At the r²SCAN+rVV10 level, Ag2CdS4Si (space group Pmn21) shows a D_calc of 4.60 g cm⁻³, an energy relative to the most stable decomposition products of -7 meV/atom and a cohesive energy per atom of 3.65 eV atom⁻¹.
At the r2SCAN level, C2GaNb4 (space group Cmcm) shows a D_calc of 7.91 g cm⁻³, an energy relative to the most stable decomposition products of 26 meV/atom, a cohesive energy per atom of 6.85 eV atom⁻¹ and a N(EF) of 0.42 per eV per atom.
According to r²SCAN+U+rVV10, KNdO3Pd (space group C2/m) has a D_calc of 6.10 g cm⁻³.
According to r2SCAN, blue gold (AuIn2) has a D_calc of 9.99 g cm⁻³, an energy relative to the most stable decomposition products of -60 meV/atom, a cohesive energy per atom of 3.05 eV atom⁻¹ and a N(EF) of 0.33 per eV per atom. When it is measured, the density is 10.3 g/cm³.
At the r2SCAN level, Ga2Si2O7 (space group C2/c) shows a D_calc of 4.21 g cm⁻³, an energy relative to the most stable decomposition products of 27 meV/atom and a cohesive energy per atom of 5.74 eV atom⁻¹.
According to r2SCAN, MgMoN2 (space group P63/mmc) has a D_calc of 6.38 g cm⁻³, an energy relative to the most stable decomposition products of -217 meV/atom and a cohesive energy per atom of 5.30 eV atom⁻¹.
At the r2SCAN level, Ba3CaTa2O9 (space group P-3m1) shows a D_calc of 7.21 g cm⁻³, an energy relative to the most stable decomposition products of -70 meV/atom and a cohesive energy per atom of 6.66 eV atom⁻¹.
According to r²SCAN+rVV10, Sc3SiTe2 (space group C2/m) has a D_calc of 4.89 g cm⁻³, an energy relative to the most stable decomposition products of 2 meV/atom, a cohesive energy per atom of 4.96 eV atom⁻¹ and a N(EF) of 0.42 per eV per atom.